Calculated properties

We ran EV93 on Nb3Co3Pt2 (space group Pmm2, orthorhombic) (at the lattice parameters of Mo3Co3Pt2) and found that its density of states within about 0.2 eV of the Fermi level is 0.888 states/eV per atom, its spin polarisation near the Fermi level is -15.99 % and its largest spin moment on one atom is 1.544 μB.

When NbAg3 (space group P4/nmm, tetragonal) is calculated with r2SCAN, the density of states within about 0.2 eV of the Fermi level is 0.426 states/eV per atom.